Computed values

formula	symmetry	theory	Se Bader charge [e]
HgLi2GeSe4	Pc	r2SCAN meta-GGA	-0.82
WLi2Se4	I-42m	r2SCAN meta-GGA	-0.80
Hg2Li5As3Se12	Pc	r2SCAN meta-GGA	-0.60